Simulation summary

Calculations on NaAgF4 [C2/m] with diffusion Monte Carlo on cohesion (with LDA's fixed nodes) yield a diffusion Monte Carlo cohesive energy of 2.93 eV per atom.
Calculations on 3R-ZrCl2 [R3m] with diffusion Monte Carlo on cohesion (with LDA's fixed nodes) yield a diffusion Monte Carlo cohesive energy of 4.83 eV per atom.
Calculations on trigonal BeCaPH [P3m1] with diffusion Monte Carlo on cohesion (with LDA's fixed nodes) yield a diffusion Monte Carlo cohesive energy of 3.60 eV per atom.
Calculations on Li4P4O8N4H4·4H2O [P-1] with diffusion Monte Carlo on cohesion (with LDA's fixed nodes) yield a diffusion Monte Carlo cohesive energy of 4.33 eV per atom.
Calculations on monoclinic ZrSe2S [P2_1/m] with diffusion Monte Carlo on cohesion (with LDA's fixed nodes) yield a diffusion Monte Carlo cohesive energy of 4.75 eV per atom.
Calculations on barite-type RbClO4 with diffusion Monte Carlo on cohesion (with LDA's fixed nodes) yield a diffusion Monte Carlo cohesive energy of 2.82 eV per atom.
Calculations on monoclinic MgNaI3 [C2/m] with diffusion Monte Carlo on cohesion (with LDA's fixed nodes) yield a diffusion Monte Carlo cohesive energy of 2.69 eV per atom.
Calculations on β-Mg3As2 [P-3m1] with diffusion Monte Carlo on cohesion (with LDA's fixed nodes) yield a diffusion Monte Carlo cohesive energy of 2.83 eV per atom.
With diffusion Monte Carlo on cohesion (with LDA's fixed nodes), we obtain for anti-Ruddlesden-Popper Sr4Sb2O [I4/mmm] a diffusion Monte Carlo cohesive energy of 3.88 eV per atom.
Calculations on triclinic Mg5CaTe2O12 [P1] with diffusion Monte Carlo on cohesion (with LDA's fixed nodes) yield a diffusion Monte Carlo cohesive energy of 4.62 eV per atom.
In the lab, MgI2 (P-3m1) shows a cohesive energy of 174.3 kcal/mol (298 K). Calculations on CdI2-type MgI2 [P-3m1] with diffusion Monte Carlo on cohesion (with LDA's fixed nodes) yield a diffusion Monte Carlo cohesive energy of 2.70 eV per atom.
With diffusion Monte Carlo on cohesion (with LDA's fixed nodes), we obtain for NaClF2 [C2/m] a diffusion Monte Carlo cohesive energy of 2.67 eV per atom.